Crystal	Space group	System	Method	Formation enthalpy [eV]
CoGa4Al	I4/mcm	neutral Ga-on-Al antisite, 24-atom cell, from the pure elements	PBEsol	0.15